Within DFT (PBEsol), the (11-20) face of Ru2PtAg intermetallic [No. 160] (slab thickness = 8.1 Å) is found to have a near-Fermi-level density of states (DOS, window half-width ≈ 0.2 eV) of 1.083 states/eV per atom.